First-principles data

crystal & space group & method & result \\
\hline
TaRb$_{3}$O$_{4}$ & Cm & r2SCAN meta-GGA & magnetization M 0.00 Bohr magnetons per atom \\
PtKRb & F-43m & HSE06 hybrid DFT & computed smallest valence-to-conduction band separation at the same k-point 2.44 eV \\
LiPdZnGe & F-43m & r2SCAN meta-GGA & atomic volume 14.1 Å3/atom \\
LiSbS$_{2}$ & Fd-3m & r2SCAN meta-GGA & electron effective mass 0.40 m_e \\